## BaPbTeSe (space group P4/mmm)
r2SCAN shifted to the HSE06 gap + spin-orbit coupling results
calculated absorption onset relative to the band gap: 0.14 eV
energy at which direct absorption first reaches 10 per micrometre: 1.30 eV
absorption coefficient at 589 nm from direct transitions: 56 per μm
photovoltaic efficiency limit of a 0.5 μm film from direct optical transitions: 11.7 %

## CaRh2Ga3 (space group P6/mmm)
r²SCAN results
plasma energy: 3.72 eV
square root of the mean-square Fermi velocity: 3.73 ×10⁵ m/s
ρ0 × λ: 16.0 ×10⁻¹⁶ Ω m²
minimum unscreened plasma frequency: 2.32 eV
ωp,max: 5.54 eV
ρλ product along the best axis: 8.77 ×10⁻¹⁶ Ω m²

## Sc2Ni2Ge (space group C2/c)
r²SCAN results
number of 3d electrons per scandium atom in filled states: 1.9
EF-referenced center of mass of the occupied Sc 3d partial DOS: -2.16 eV
number of 3d electrons per nickel atom in filled states: 8.9
EF-referenced center of mass of the occupied Ni 3d partial DOS: -2.25 eV
number of 4s electrons per germanium atom in filled states: 1.4
EF-referenced center of mass of the occupied Ge 4s partial DOS: -9.45 eV

## Ti5Rh6Zn (space group Immm)
r²SCAN results
unscreened Drude plasma energy: 4.16 eV
smallest eigenvalue of the unscreened plasma frequency tensor: 2.80 eV
ħω of the lowest plasmon: 11.59 eV
solar absorptance αs (opaque): 43 %
T_lum (film thickness 10 nm): 22 %
spectral extent of optical hyperbolicity: 0.00 eV

## Li4Hg4In3 (space group P2/m)
r²SCAN results
R at λ = 450 nm: 74 %
R at λ = 550 nm: 74 %
R at λ = 633 nm: 76 %
R at λ = 650 nm: 77 %

## TiVIr6 (space group P4/mmm)
r²SCAN results
remark: metallic, and in good metals electrons carry most of the heat
ratio of bulk modulus to shear modulus: 1.57
longitudinal elastic wave velocity (vl): 5.79 km/s
shear sound velocity: 3.40 km/s
mean sound speed: 3.77 km/s
T_Debye: 465 K
theoretical minimum κL: 1.2 W m-1 K-1

## Ba4NiTc2O12 (space group R-3m)
r2SCAN+U results
net magnetization: 0.090 T

## Ac2InCrS6 (space group P2_1/c)
r²SCAN results
energy separation between the spin-up and spin-down valence band maxima: 0.02 eV
fully spin-polarised energy range at the bottom of the conduction band: 0.60 eV

## Cr4Se3S3 (space group R3)
r²SCAN results
antiferromagnetic ordering temperature: 90 K
magnetic transition temperature from mean-field theory (MFT): 284 K
Curie-Weiss temperature θCW: 8.1 K
energy width of the spin-wave spectrum: 52 meV
maximum spin wave speed c_max: 4.5 km/s
minimum spin-wave velocity: 3.4 km/s

## Ag15AuIn4 (space group P4/mmm)
r²SCAN results
C_abs/V of a small sphere in water (400–700 nm): 22 μm²/μm³
C_abs/V of a small sphere in water (700–1350 nm): 1.3 μm²/μm³

## H2Si2O3 (space group R-3)
r2SCAN+rVV10 results
shear elastic modulus: 7.8 GPa
E: 19.6 GPa
Poisson's ratio: 0.26
volumetric mass density: 2.09 g cm⁻³
B: 13.5 GPa
universal anisotropy index A^U: 2.4
experiment: density = 1.88 g/cm³ (293 K)

## Ni7ZnAs2 (space group I4/mmm)
r²SCAN results
calculated band gap: 0.0 eV

## Ca2LaZn2Ge2 (space group R-3m)
r2SCAN+rVV10 results
C_abs/V of a small sphere in water (400–700 nm): 19 μm²/μm³
C_abs/V of a small sphere in water (700–1350 nm): 6.6 μm²/μm³

## fluorite-type AmO2
r²SCAN results
R at λ = 450 nm: 11 %
R at λ = 550 nm: 6 %
R at λ = 633 nm: 12 %
R at λ = 650 nm: 16 %

## PbAl2O4 (space group Ama2)
r²SCAN results
K0: 74 GPa

## LiAgCu2O2 (space group Ibam)
r2SCAN shifted to the HSE06 gap results
calculated absorption onset relative to the band gap: 0.09 eV
energy at which direct absorption first reaches 10 per micrometre: 3.07 eV
absorption coefficient at 589 nm from direct transitions: 0.00 per μm
photovoltaic efficiency limit of a 0.5 μm film from direct optical transitions: 16.8 %

## MnS3O9 (space group Cc)
r2SCAN+U results
me*: 15.00 m_0

## TmCo2B2C (space group I4/mmm)
r²SCAN results
max. spin moment in a sphere (excl. 4f moments): 0.98 μB

## Co4BP3 (space group Pm)
r²SCAN results
unscreened Drude plasma energy: 3.56 eV
smallest eigenvalue of the unscreened plasma frequency tensor: 2.61 eV
ħω of the lowest plasmon: 22.92 eV
solar absorptance αs (opaque): 52 %
T_lum (film thickness 10 nm): 21 %
spectral extent of optical hyperbolicity: 0.15 eV

## Ba2Se3 (space group I41md)
r2SCAN+rVV10 results
ab-plane effective electron mass: 0.36 m_0
electron effective mass along c: 42 m_0

## Na3AlBr6 (space group Cmc2_1)
r2SCAN+rVV10 shifted to the HSE06 gap results
refractive index n along [100] at λ = 589 nm: 1.72
refractive index for 589 nm light polarised parallel to the b-axis: 1.72
refractive index for 589 nm light polarised parallel to the c-axis: 1.73

## AgGa2O2(AsO4) (space group C2/c)
r²SCAN results
EFG Vzz (As): -1.14 ×10²¹ V/m²
η of the EFG at As: 0.58
As quadrupolar coupling constant CQ (absolute value): 8.58 MHz
highest ν_NQR(As): 4.53 MHz

## bilayer manganite Sr2LaMn2O7
r²SCAN results
⟨μ_spin(Mn)⟩ including induced moments: 3.49 μB

## ZrNi2Ge3 (space group I4/mmm)
r²SCAN results
C_abs/V of a small sphere in water (400–700 nm): 12 μm²/μm³
C_abs/V of a small sphere in water (700–1350 nm): 4.2 μm²/μm³

## ScVPt6 (space group P4/mmm)
r²SCAN results
closest Pt–Pt contact distance: 2.74 angstrom
shortest V–Pt distance: 2.74 angstrom
shortest Sc–Pt distance: 2.78 angstrom

## Co9FeO20 (space group P-1)
r2SCAN+U+rVV10 results
average volume per atom: 10 Å³ per atom

## U2Mo3Si4 (space group P2_1/c)
r²SCAN results
shear elastic modulus: 93.6 GPa
E: 236 GPa
Poisson's ratio: 0.26
volumetric mass density: 9.58 g cm⁻³
B: 163 GPa
universal anisotropy index A^U: 0.24

## TiFeRh6 (space group P4/mmm)
HSE06 results
calculated band gap: 0.0 eV

## Pd3Cu2Zn4 (space group C2/m)
r²SCAN results
number of 4d electrons per palladium atom in filled states: 9.6
EF-referenced center of mass of the occupied Pd 4d partial DOS: -3.20 eV
number of 3d electrons per copper atom in filled states: 9.8
EF-referenced center of mass of the occupied Cu 3d partial DOS: -2.97 eV
number of 3d electrons per zinc atom in filled states: 10
EF-referenced center of mass of the occupied Zn 3d partial DOS: -7.53 eV

## LaTaVGe2 (space group I-4m2)
r²SCAN results
magnitude of the V spin magnetic moment with spin-orbit coupling: 1.13 μB

## Mg2Rh3Te (space group P-3m1)
r²SCAN results
interband imaginary permittivity ε″ at 3 eV: 12
interband imaginary permittivity ε″ at 5 eV: 7.7

## La12Ni6Si (space group Im-3)
r²SCAN results
mean La Bader volume: 28.2 Å³
mean Ni Bader volume: 22.5 Å³
mean Si Bader volume: 41.4 Å³